{"compound": "orthorhombic Ni₈InSn₂", "space_group": "Immm", "method": "r2SCAN meta-GGA", "electrons per atom (filled shells, Ni 3d)": 8.9, "band centre from the Fermi level (filled shells, Ni 3d) [eV]": -1.68, "electrons per atom (filled shells, In 5s)": 1.3, "band centre from the Fermi level (filled shells, In 5s) [eV]": -6.88, "electrons per atom (filled shells, In 5p)": 2.6, "band centre from the Fermi level (filled shells, In 5p) [eV]": -3.84}
{"compound": "ScHfInAl", "space_group": "P4mm", "method": "r2SCAN meta-GGA", "electrons per atom (filled shells, In 5p)": 2.4, "band centre from the Fermi level (filled shells, In 5p) [eV]": -2.94, "electrons per atom (filled shells, Al 3p)": 2.3, "band centre from the Fermi level (filled shells, Al 3p) [eV]": -2.70}